Calculated properties

[rVV10] C3H6N10O3 (P1), P = 8 GPa (remark: doubtful): average electron effective mass = 4.58 m_0
[r2SCAN] Ta2Nb2C5 (Cm): shortest bond length from C to its first coordination sphere = 2.143 angstrom, maximum first-shell C–neighbour separation r_max = 2.327 angstrom
[PET-OMAD-S (machine-learned potential)] Ba1 Se3 Ti1 (P6_3/mmc), -2% axial strain in the [0001] direction: average volume per atom = 24.5 Å3/atom
[PBEsol] R-phase NiTi (P-3), under biaxial strain of +1% in the (0001) plane: D(E) averaged from about 0.4 eV below to about 0.4 eV above EF = 1.216 states/eV per atom, E(ε) − E(0) = 1.328 meV/atom, half-trace of the in-plane stress tensor (compression negative) = 1.701 GPa
[r2SCAN+D3(BJ)] C2 I4 O2 Pt2 (C2/c), under biaxial strain of -0.8% in the (010) plane: maximum first-shell O–neighbour separation r_max = 1.137 angstrom, (010) out-of-plane strain = 0.957 %
[LDA] Co7 Ti1 (Fm-3m), under biaxial strain of -0.75% in the (001) plane: D(E) averaged from about 0.2 eV below to about 0.2 eV above EF = 1.286 states/eV per atom, spin polarization near EF = -32.53 %, maximum spin magnetic moment on a single atom = 1.295 μB, E(ε) − E(0) = 1.160 meV/atom, half-trace of the in-plane stress tensor (compression negative) = -2.263 GPa
[MS0] Sr3Al2O6 (I4/mmm), +2.4% biaxial strain in the (100) plane, other dimensions held: average electron effective mass = 0.55 m_0
[LDA] Ni1 S2 (P-3m1): calculated Eg = 0.00 eV [lab value: Ni1 S2 (vaesite, Pa-3): band gap 0.3 eV (300 K, approximate value)]
[PBEsol] B1 Fe3 (I-42m), under biaxial strain of +3% in the (001) plane: net magnetic moment μ = 1.37 μ_B/atom
[PBEsol+DMFT] Ti2RuCoSb2 (R3m): largest local d moment surviving at long times in the paramagnet = 0.226 μB, maximum short-time (τ = 0) d-shell moment = 1.615 μB, m*/m_band = 1.204
[r2SCAN] Se2 Te1 Zn3 (I-4m2), +1% axial strain in the [100] direction: average electron effective mass = 0.12 m_0
[PBEsol] Ag3 Cu2 Ir2 (C2/m): calculated Eg = 0.00 eV